Q: What does r²SCAN give for diffusion of interstitial B in Ru in P6_3/mmc (B in 6-fold Ru coordination at the rate-determining saddle point for three-dimensional diffusion)?
A: The B Bader charge is 0.53 e and the V_Bader(B) is 5.2 Å³.

Task: estimate the GGA-PBEsol result for Ru on Ta's site in Ta in Im-3m (remark: this method missed its lab check).
Answer: isotropic elastic dipole (positive for lattice expansion) -6.7 eV

Q: What does r²SCAN give for P-substituted 3C-SiC (F-43m, 1.56% of the Si sublattice, dopant concentration 7.6×10²⁰ cm⁻³) (without spin-orbit coupling, periodic arrangement of neutral dopant atoms, undoped bulk r2SCAN cell dimensions) (remark: not checked against measurements)?
A: The Fermi level position above the CBM is 0.415 eV.

Q: What does GGA-PBEsol give for LuAl in Pbcm (r²SCAN geometry, c < a < b setting)?
A: The average carrier speed at the Fermi level is 2.78 ×10⁵ m/s.

Q: What does HISS + transition-state theory with r²SCAN prefactors give for H_i in low-density a-InGaZnO4 (ρ = 5.24 g/cm³) (sample #2, 168 atoms) (remark: a learned potential made the glass; the activation energy is too high, to judge by measurements)?
A: The Arrhenius activation energy of the defect diffusivity (q = +1, 100–400 °C) is 1.07 eV and the log₁₀(D₀ / cm² s⁻¹) for charge state +1, 100–400 °C is -2.5.

Task: estimate the RPBE-D3//r²SCAN+rVV10 result for SF4 on Si(111) terminated by one H atom per surface Si atom (molecular adsorbate, areal density 0.87 nm⁻²) (remark: not checked against measurements).
Answer: ΔE_ads (negative means binding) -0.17 eV

Q: What does DD-RSH-CAM give for a C-on-Se substitution in GeAsSe in Pnna (remark: this charge state isn't settled)?
A: The shortest C–Ge bond length, q = +1 is 1.93 Å, the off-center displacement of C (charge state +1) is 1.41 Å, the shortest C–Ge bond length, q = 0 is 1.94 Å, the off-center displacement of C (charge state 0) is 1.26 Å, the shortest C–As bond length, q = -1 is 1.95 Å and the off-center displacement of C (charge state -1) is 1.21 Å.

Task: estimate the binary-encounter-Bethe (BEB) theory on Hartree-Fock orbitals with an ωB97M-V threshold result for gaseous BMeI (name: iodo(methyl)boron) (remark: not checked against measurements).
Answer: ⟨σ_ion v⟩ for Maxwellian electrons at kT_e = 2 eV 6.4e-16 m³/s, ⟨σ_ion v⟩ for Maxwellian electrons at kT_e = 3 eV 3.9e-15 m³/s, ⟨σ_ion v⟩ for Maxwellian electrons at kT_e = 5 eV 2e-14 m³/s and ⟨σ_ion v⟩ for Maxwellian electrons at kT_e = 10 eV 8.8e-14 m³/s

Q: What does B3LYP-D4/C-PCM give for nucleophilic cleavage of the Si–O bond of Si(OH)3–OHf(OH)3, a molecular model of hafnium silicate, by the F⁻ ion in water (1 M etchant, 3 more waters treated explicitly, associative channel) (remark: this method missed its lab check; the metal has fewer neighbors than in many solids, so may react far more easily than its film; the metal may hold too few waters; forms with a further bridge, which can be much lower, were left out)?
A: The rise in G at 25 °C evaluated between the same two points as the ωB97M-V barrier is 81.7 kJ mol⁻¹.

Task: estimate the HSE06 on r²SCAN+rVV10 geometries result for a free-standing slab model of the (011) surface of polar orthorhombic Pmn2_1 HfO2 containing 2 cation layers (orientation given for a 3.4 × 5.1 × 3.8 Å bulk cell, uncapped, face labels follow the film's initial, as-cut polarization) (remark: not checked against measurements; the film left that phase as it relaxed, and what it became depends on the search).
Answer: slab energy in excess of the bulk crystal divided by the total area of both surfaces 0.947 J m⁻², total energy relative to the bulk m-phase (P21/c) 777.4 meV per cation and vacuum level of the positively polarized surface relative to the negatively polarized surface 0.00 eV

Q: What does GGA-PBEsol give for a single Ru adatom at a type-A step edge (square microfacet) of Ag(111) (remark: the adatom is metastable, as it's lower once it enters or rearranges the surface)?
A: The step attachment energy at the ascending step edge, relative to the terrace (negative if bound to the step) is -1.031 eV.

Q: What does r²SCAN+rVV10 give for layered hexagonal (held flat) AlN with Mg on 25% of the cation sites and Si on 25% of the cation sites (stress-free, one quasi-random Al24Mg12Si12N48 cell) (remark: not checked against measurements)?
A: The lattice parameter a is 3.305 Å and the c lattice parameter is 4.160 Å.

Q: What does harmonic transition-state theory on RPBE//rev-vdW-DF2 give for the reaction MoH2Cp2* → MoH2(cyclo[CCHCHCHCH])(Cp)* + H* on Mo(110) precovered with 1.1 (Cp) per nm² (1.75 nm² cell) (remark: it may split as it lands; may be too fast, as any rise to the separated fragments isn't counted)?
A: The lg(k_fwd/s⁻¹) at 200 °C is 4.7, the lg(k_fwd/s⁻¹) at 300 °C is 6.2 and the lg(k_fwd/s⁻¹) at 400 °C is 7.3.

Q: What does ωB97M-V/SMD//B3LYP-D4 give for Si-O cleavage by aqueous HF/HCl in a SiF3-OSi(OH)3 cluster representing SiO2 (3 additional explicit water molecules, 1 M preassociated etchant, associative pathway) (remark: this method missed its lab check)?
A: The relative electronic energy of intermediate 3 (adduct, separated reactants as zero) is -76.9 kJ mol⁻¹, the electronic energy ΔE of transition state 4 (Si–O bond rupture) referenced to the free reactants is -61.3 kJ mol⁻¹ and the electronic energy of the product complex relative to the isolated reactants is -62.6 kJ mol⁻¹.

Task: estimate the HSE06-D3(BJ)//r²SCAN+rVV10 result for the reaction HfCp(OMe)3 → Hf(C5H5)(OMe)2* + OMe* (HfCp(OMe)3 = (cyclopentadienyl)trimethoxohafnium) on amorphous Ta2O5 with 4.7×10¹⁴ OH/cm² (1.27 nm² of surface per supercell) (remark: r2SCAN+rVV10 missed its lab check on barriers; crowded by its periodic images; one patch of a glass that a learned potential made; the saddle may be that of another motion; the slab has a lower form).
Answer: transition-state level, with the zero of energy at the separated reactants -1.71 eV

Task: estimate the r²SCAN+rVV10 result for a slab model of the orthorhombic Pca21 Hf0.5Zr0.5O2 (001) surface (free-standing, 6 cation layers) (polar c axis, alternating Hf and Zr planes, 1×2 supercell, 3 F⁻ adsorbed on the positive surface and 3 O replaced by F on the negative surface per 53 Å² cell) (remark: not checked against measurements; it may have no barrier to the lower form; only metastable).
Answer: cation sublattice layer spacing L1–L2 (L1 at the positive face of the polarization P) 2.525 Å, cation sublattice layer spacing L2–L3 (L1 at the positive face of the polarization P) 2.532 Å, cation sublattice layer spacing L3–L4 (L1 at the positive face of the polarization P) 2.538 Å, cation sublattice layer spacing L4–L5 (L1 at the positive face of the polarization P) 2.542 Å and cation sublattice layer spacing L5–L6 (L1 at the positive face of the polarization P) 2.542 Å